hydroxylated m-HfO2(-111) (2.3 terminal OH/nm², 2.3 bridging OH/nm²), reaction O-H* + HfCl4 → O-HfCl3* + HCl at a full inhibitor layer of (dimethylamino)trimethylsilane (bound by SiMe3(NMe2) + H* → SiC3H9* + C2H7N; 3.1 per nm²), 1.31 nm² cell, gas at 10 Pa by transition-state theory on HSE06-D3(BJ)//r2SCAN+rVV10 (remark: not checked against measurements; a higher saddle may lie on the way; an unconfirmed saddle; other bonds change too; with estimated vibrations) => log10(r_net / s⁻¹) per site at 150 °C, competing reactions neglected -30.0, log10(r_net / s⁻¹) per site at 250 °C, competing reactions neglected -24.5, log10(r_net / s⁻¹) per site at 350 °C, competing reactions neglected -20.8